{"formula": "3C-SiC", "sg": "F-43m", "case": "interstitial Co, charge +1, 2 unpaired electrons, no free-carrier scattering, 1e20 defects/cm³", "xc": "HSE06 (partly with r2SCAN force constants) + T-matrix and Boltzmann transport", "remark": "the same calculation in r2SCAN missed its lab check on dopants that give free carriers; the defect's scattering is probably a little low; leaves out scattering by the defect's spin or reorientation; may not be converged in the phonon mesh; from a small supercell, whose images affect the defect strongly", "lattice thermal conductivity at 200 K [W/(m K)]": 296, "lattice thermal conductivity at 400 K [W/(m K)]": 172, "lattice thermal conductivity at 600 K [W/(m K)]": 125}
{"formula": "rhombohedral GaInZnO4", "sg": "R3m, rhombohedral", "case": "Co_In, ordered model, q = +1, 1 unpaired electron(s), no phonon–free-carrier scattering, 1×10²⁰ cm⁻³ defects, direction-averaged", "xc": "HSE06 (partly with r2SCAN force constants) + T-matrix and Boltzmann transport", "remark": "the same calculation in r2SCAN missed its lab check on dopants that give free carriers; the defect's scattering is probably a little low; leaves out scattering by the defect's spin or reorientation; the change in the bonds probably reaches beyond the atoms calculated; the real, disordered material conducts heat much less well", "lattice thermal conductivity at 200 K [W/(m K)]": 35.9, "lattice thermal conductivity at 400 K [W/(m K)]": 15.7, "lattice thermal conductivity at 600 K [W/(m K)]": 10.1}
{"formula": "C", "sg": "Fd-3m", "case": "Ni on C's site, charge +2, no free-carrier scattering, 1e20 defects/cm³", "xc": "PBEsol (partly with r2SCAN force constants) + T-matrix and Boltzmann transport", "remark": "the same calculation in r2SCAN missed its lab check on dopants that give free carriers; from a small supercell, whose images affect the defect strongly", "lattice thermal conductivity at 200 K [W/(m K)]": 979, "lattice thermal conductivity at 400 K [W/(m K)]": 519, "lattice thermal conductivity at 600 K [W/(m K)]": 434}
{"formula": "bixbyite In2O3", "case": "Sc_In, C2 site of the In sublattice, net charge +2, 1x10^20 defects per cm^3, ignoring scattering by free electrons and holes", "xc": "r2SCAN + T-matrix and Boltzmann transport", "remark": "this method missed its lab check on dopants that give free carriers; the defect's scattering is probably a little low", "lattice thermal conductivity at 200 K [W/(m K)]": 18.8, "lattice thermal conductivity at 400 K [W/(m K)]": 8.78, "lattice thermal conductivity at 600 K [W/(m K)]": 5.97}
{"formula": "c-BP", "case": "H_P, off-centre H configuration, q = +2, n_def = 1 × 10^20 cm^-3, phonon–electron scattering omitted", "xc": "r2SCAN + T-matrix and Boltzmann transport", "remark": "this method missed its lab check on dopants that give free carriers", "lattice thermal conductivity at 200 K [W/(m K)]": 210, "lattice thermal conductivity at 400 K [W/(m K)]": 108, "lattice thermal conductivity at 600 K [W/(m K)]": 81.5}
{"formula": "ZnO", "case": "Pd_Zn, charge state +1, 3 unpaired electrons, free-carrier scattering neglected, defect concentration 1 × 10²⁰ cm⁻³, directionally averaged", "xc": "HSE06 (partly with r2SCAN force constants) + T-matrix and Boltzmann transport", "remark": "the same calculation in r2SCAN missed its lab check on dopants that give free carriers; the defect's scattering is probably a little low; leaves out scattering by the defect's spin or reorientation", "lattice thermal conductivity at 200 K [W/(m K)]": 60.4, "lattice thermal conductivity at 400 K [W/(m K)]": 28.9, "lattice thermal conductivity at 600 K [W/(m K)]": 18.6}
{"formula": "beta-Ga2O3", "sg": "C2/m, monoclinic", "case": "As_i, defects of charge +5 at 1×10²⁰ cm⁻³, no scattering by free electrons or holes, mean over crystal directions", "xc": "PBEsol (partly with r2SCAN force constants) + T-matrix and Boltzmann transport", "remark": "the same calculation in r2SCAN missed its lab check on dopants that give free carriers; the defect's scattering is probably a little low", "lattice thermal conductivity at 200 K [W/(m K)]": 14.4, "lattice thermal conductivity at 400 K [W/(m K)]": 8.22, "lattice thermal conductivity at 600 K [W/(m K)]": 5.97}
{"formula": "GaP", "case": "Ru_Ga, q = +1, defect density 1×10²⁰ cm⁻³, without phonon-carrier scattering", "xc": "PBEsol (partly with r2SCAN force constants) + T-matrix and Boltzmann transport", "remark": "the same calculation in r2SCAN missed its lab check on dopants that give free carriers; the defect's scattering is probably a little low; from a small supercell, whose images affect the defect strongly", "lattice thermal conductivity at 200 K [W/(m K)]": 105, "lattice thermal conductivity at 400 K [W/(m K)]": 50.5, "lattice thermal conductivity at 600 K [W/(m K)]": 32.0}
{"formula": "MgO", "case": "B_O, 1×10^20 uncharged defects per cm³, each with 3 unpaired electrons", "xc": "HSE06 (partly with r2SCAN force constants) + T-matrix and Boltzmann transport", "remark": "the same calculation in r2SCAN missed its lab check; leaves out scattering by the defect's spin or reorientation", "lattice thermal conductivity at 200 K [W/(m K)]": 73.0, "lattice thermal conductivity at 400 K [W/(m K)]": 34.9, "lattice thermal conductivity at 600 K [W/(m K)]": 22.5}
{"formula": "InP", "case": "As_In, q = +1, S = 1/2, n_def = 1 × 10²⁰ cm⁻³, no scattering by free electrons or holes", "xc": "PBEsol (partly with r2SCAN force constants) + T-matrix and Boltzmann transport", "remark": "the same calculation in r2SCAN missed its lab check on dopants that give free carriers; the defect's scattering is probably a little low; leaves out scattering by the defect's spin or reorientation; from a small supercell, whose images affect the defect strongly", "lattice thermal conductivity at 200 K [W/(m K)]": 26.3, "lattice thermal conductivity at 400 K [W/(m K)]": 15.2, "lattice thermal conductivity at 600 K [W/(m K)]": 10.6}
{"formula": "InAs", "case": "B_i, q = +1, defect density 1×10²⁰ cm⁻³, without phonon-carrier scattering", "xc": "r2SCAN + T-matrix and Boltzmann transport", "remark": "this method missed its lab check on dopants that give free carriers; the defect's scattering is probably a little low; the host's gap nearly or wholly closes in this functional", "lattice thermal conductivity at 200 K [W/(m K)]": 14.3, "lattice thermal conductivity at 400 K [W/(m K)]": 8.20, "lattice thermal conductivity at 600 K [W/(m K)]": 5.76}
{"formula": "ZnSe", "case": "vacant Se lattice site, q = +2, defect density 1×10²⁰ cm⁻³, without phonon-carrier scattering", "xc": "r2SCAN + T-matrix and Boltzmann transport", "remark": "this method missed its lab check on dopants that give free carriers; the defect's scattering is probably a little low; a lower structure may have been missed; this charge state may not be the stable one", "lattice thermal conductivity at 200 K [W/(m K)]": 12.5, "lattice thermal conductivity at 400 K [W/(m K)]": 7.55, "lattice thermal conductivity at 600 K [W/(m K)]": 5.41}
{"formula": "wurtzite AlN", "sg": "P63mc", "case": "interstitial Mg, neutral, 1e20 defects/cm³, averaged over directions", "xc": "HSE06 (partly with r2SCAN force constants) + T-matrix and Boltzmann transport", "remark": "the same calculation in r2SCAN missed its lab check", "lattice thermal conductivity at 200 K [W/(m K)]": 185, "lattice thermal conductivity at 400 K [W/(m K)]": 96.0, "lattice thermal conductivity at 600 K [W/(m K)]": 69.8}
{"formula": "sapphire (Al2O3)", "case": "vanadium substitutional on Al, charge q = 0, 2S = 2, n_def = 1×10²⁰ cm⁻³, direction-averaged", "xc": "HSE06 (partly with r2SCAN force constants) + T-matrix and Boltzmann transport", "remark": "the same calculation in r2SCAN missed its lab check; leaves out scattering by the defect's spin or reorientation", "lattice thermal conductivity at 200 K [W/(m K)]": 63.3, "lattice thermal conductivity at 400 K [W/(m K)]": 24.3, "lattice thermal conductivity at 600 K [W/(m K)]": 15.7}
{"formula": "zinc-blende BAs", "case": "Cl_As, q = +2, defect density 1×10²⁰ cm⁻³, without phonon-carrier scattering", "xc": "r2SCAN + T-matrix and Boltzmann transport", "remark": "this method missed its lab check on dopants that give free carriers; rough, as an atom is too loosely held to be harmonic", "lattice thermal conductivity at 200 K [W/(m K)]": 89.4, "lattice thermal conductivity at 400 K [W/(m K)]": 82.3, "lattice thermal conductivity at 600 K [W/(m K)]": 74.1}
{"formula": "wurtzite InN", "sg": "P63mc", "case": "V on In's site, charge +2, no free-carrier scattering, 1e20 defects/cm³, averaged over directions", "xc": "PBEsol (partly with r2SCAN force constants) + T-matrix and Boltzmann transport", "remark": "the same calculation in r2SCAN missed its lab check on dopants that give free carriers; the defect's scattering is probably a little low; the change in the bonds probably reaches beyond the atoms calculated; from a small supercell, whose images affect the defect strongly; the host's gap nearly or wholly closes in this functional", "lattice thermal conductivity at 200 K [W/(m K)]": 81.6, "lattice thermal conductivity at 400 K [W/(m K)]": 42.9, "lattice thermal conductivity at 600 K [W/(m K)]": 29.6}